Calculated properties

Task: estimate the PBEsol on r²SCAN+rVV10 geometries result for bulk rock salt (Fm-3m) ZnO (remark: not checked against measurements).
Answer: ΔE vs. bulk WZ (P63mc) 226.5 meV per cation